Calculated properties

* reaction TiI4(g) + 4 SiHCl3(g) + 2 H2(g) → TiSi2(s) + 2 SiCl4(g) + 4 HCl(g) + 4 HI(g): RPBE//rev-vdW-DF2 (remark: this method missed its lab check, putting depositions too far uphill) electronic contribution to the reaction energy 5.87 eV, ΔG_rxn (200 °C, each gas at 1 bar) 3.98 eV, ΔG_rxn (300 °C, each gas at 1 bar) 3.62 eV, ΔG_rxn (400 °C, each gas at 1 bar) 3.27 eV
* InGaZnO4 (R3m) with Ti on 11.1% of the In sites (1.4×10²¹ cm⁻³), crystal with Ga and Zn in separate layers, periodic array of neutral dopants, at the undoped r2SCAN lattice, no spin-orbit coupling: TASK on r2SCAN geometries (remark: not checked against measurements; dopant states pin the Fermi level, so the carrier count is an estimate) mean energy of the minority-spin Ti d level in the conduction band (above the valence band edge) 5.68 eV, bottom of the minority-spin Ti d level in the conduction band (above the valence band edge) 4.82 eV, top of the minority-spin Ti d level in the conduction band (above the valence band edge) 7.39 eV, occupancy of the minority-spin Ti d resonance in the conduction band 0.0 %, share on Ti of the minority-spin Ti d level in the conduction band 60 %
* bare Pt(111), reaction Hf(NEtMe)4 → Hf(NEtMe)3* + NEtMe* (Hf(NEtMe)4 = tetrakis(ethylmethylamido)hafnium), 1.07 nm² cell, gas at 10 Pa: transition-state theory on optB88-vdW//r2SCAN+rVV10 (remark: r2SCAN+rVV10 missed its lab check on sticking probabilities; crowded by its periodic images; its electronic state is in doubt; the product can fall back, so it assumes a further step that takes 1 s; the saddle may be that of another motion) log10 of the net rate per site in s⁻¹ at 150 °C, for this reaction in the absence of competing ones -1.2, log10 of the net rate per site in s⁻¹ at 250 °C, for this reaction in the absence of competing ones -0.9, log10 of the net rate per site in s⁻¹ at 350 °C, for this reaction in the absence of competing ones -0.6, log10 of the net rate per site in s⁻¹ at 450 °C, for this reaction in the absence of competing ones -0.4
* amorphous In-Ga-Zn oxide (In:Ga:Zn = 1:1:2), O atom (bonded to 1 In, 1 Ga and 2 Zn; to 1 In, 1 Ga and 1 Zn without the defect; 3.31 Å from the defect) at an O vacancy (charge +2; the missing O was bonded to 2 Ga and 1 Zn; nearest metals Ga at 2.1 Å, Zn at 2.4 Å, Zn at 3.1 Å, Ga at 3.2 Å and Zn at 3.5 Å): HSE06 on r2SCAN geometries (remark: such values missed their lab check; a learned potential made the glass) oxygen-17 quadrupolar coupling C_Q 4.24 MHz
* amorphous In-Ga-Zn oxide (In:Ga:Zn = 5:1:6), Ga atom (bonded to 4 O; 3.17 Å from the defect) at an O vacancy (charge +2; the missing O was bonded to 2 In and 2 Zn; nearest metals Zn at 1.9 Å, In at 2.2 Å, In at 2.3 Å, Zn at 2.6 Å and Ga at 3.2 Å): DFT-r2SCAN (remark: not checked against measurements; a learned potential made the glass; without the cell's charged background, about 0.2 eV higher per unit of positive charge; with the core hole its sign may differ) Ga 1s binding energy shift in the initial-state approximation, relative to the Ga mean in the pristine film 0.10 eV, initial-state gallium 1s core-electron binding energy minus that of the same atom without the defect 0.06 eV
* 2H-tungsten disulfide [P6_3/mmc, No. 194], Sn on the W site: G₀W₀@r2SCAN + r2SCAN+rVV10 relaxation energies (remark: a lower state may be missing; not converged with the cell's size; not checked against measurements) (0/-1) CTL above the VBM 0.39 eV
* amorphous oxide of Ga and Zn in the atomic ratio 2:1, Ga atom (bonded to 5 O; 2.43 Å from the defect) at interstitial H (charge +1; as a hydroxyl; nearest metals Ga at 2.4 Å, Ga at 2.5 Å, Zn at 2.8 Å, Zn at 2.9 Å and Zn at 3.3 Å): DFT-r2SCAN (remark: not checked against measurements; a learned potential made the glass; includes a lasting rearrangement of the glass; without the cell's charged background, about 0.2 eV higher per unit of positive charge; with the core hole its sign may differ) Ga 1s binding energy shift in the initial-state approximation, relative to the Ga mean in the pristine film -0.32 eV, initial-state gallium 1s core-electron binding energy minus that of the same atom without the defect 0.34 eV
* gas-phase dissociative ionization e⁻ + AlH2Me → AlHMe⁺ + H + 2 e⁻: CCSD(T)//ωB97X-D3(BJ) (remark: not checked against measurements) thermochemical threshold at 0 K 10.21 eV
* a 2-atom W cluster on α-cristobalite SiO2(101) with 4.9 F per nm², lowest flat-lying form: r2SCAN+rVV10 (remark: the flat form isn't level) min. d(W–W), intracluster 2.11 Å, d_min(F_surf) 2.13 Å, overall charge state of the cluster from Bader charge analysis 0.70 e, net spin magnetization of the cluster by Hirshfeld partitioning 0.0 Bohr magnetons, E_adh (vs. isolated cluster at its as-adsorbed geometry, positive if bound) 1.04 eV
* one H2S molecule on free-standing graphene with a six-atom hole (one ring) whose 6 rim atoms each carry one H, at the transition state for passing through: r2SCAN+rVV10 COM–sheet midplane separation 0.00 Å, in-plane radial distance r of the center of mass from the defect center 0.07 Å, acute angle between the line from the molecule's S to the mean of its H and the sheet's normal 90 degrees, net Bader charge on the molecule 0.05 e, shortest distance from the molecule's H to the sheet's H 1.83 Å, nearest S–H distance (S in the molecule, H in the sheet) 2.09 Å
* H_i near the interfaces of the HfO2/SiO2/Si(001) stack, 1.0 Å into the Si from interface 1, the upper (001) face of Si against SiO2, bonded to 2 Si at charge +1, bonded to 1 Si at charge -1: DFT-HSE06 (remark: one site in one model) total spin moment in charge state 0 1 Bohr magnetons, closest-neighbor bond length of the H atom, to Si, charge state 0 1.554 Å, IAO atomic charge of H for the defect in charge state 0 -0.18 e, maximum Hirshfeld spin moment on a single atom (Si), charge state 0 0.27 Bohr magnetons
* t-phase (P42/nmc) ZrO2 with La and Ti dopants on 6.25% and 3.12% of the cation sites and compensating vacancies on 1.56% of the O sublattice, σ = 0, single SQS configuration, Zr29La2TiO63: r2SCAN+rVV10 average QTAIM atomic charge of La 2.15 e, average QTAIM atomic charge of Zr 2.69 e, average QTAIM atomic charge of Ti 2.31 e, average QTAIM atomic charge of O -1.34 e